Simulation summary

Compound, Case, Method, Remark, HOMO level of the slab's upper half relative to vacuum [eV], "Lowest unoccupied state in the upper half of the slab, referenced to the vacuum level [eV]"
reconstructed hydroxylated (0001) surface of hexagonal La2O3 with 2.5 of its OH groups per nm² replaced by bromine, 1.20 nm² surface cell, r2SCAN+rVV10, "a rebuilt layer, which a real surface needn't reach", -6.05, -1.89
wurtzite ZnO(10-10) (initially clean) at a coverage of 8.9 HBr/nm², 1.34 nm² surface cell, HSE06//r2SCAN+rVV10, "a rebuilt layer, which a real surface needn't reach", -8.09, -4.43
"HCl-adsorbed InP(110) (surface density 4.1 HCl nm⁻², no preadsorbed species)", 1.47 nm² surface cell, r2SCAN+rVV10, this method missed its lab check on level shifts, -6.63, -5.05
"(0001) face of low quartz (SiO2), initially adsorbate-free and closed by Si–O–Si linkages, with HF adsorbed to an areal density of 1.4 nm⁻²", 1.44 nm² surface cell, r2SCAN+rVV10, "a rebuilt layer, which a real surface needn't reach", -8.57, -2.26
"AlN(10-10) surface carrying 4.3 adsorbed fluorine atoms per nm², with no adsorbates beforehand", 0.93 nm² surface cell, HSE06//r2SCAN+rVV10, "a rebuilt layer, which a real surface needn't reach", -5.94, -3.63
a-InGaZnO4 with surface OH (rearranged structure) after OH → Br exchange at 5.2 sites/nm², 1.16 nm² surface cell, r2SCAN+rVV10, "a rebuilt layer, which a real surface needn't reach; one patch of a glass that a learned potential made", -7.26, -5.16
rearranged model of NH2- and NH-bearing amorphous Si3N4 with F replacing NH2 at an areal density of 0.9 nm⁻², 1.16 nm² surface cell, r2SCAN+rVV10, one patch of a glass that a learned potential made, -5.32, -0.86
"Si(111), with one H on each top Si atom, after replacing 7.8 H per nm² by F", 1.15 nm² cell, r2SCAN+rVV10, this method missed its lab check on level shifts, -6.68, -5.52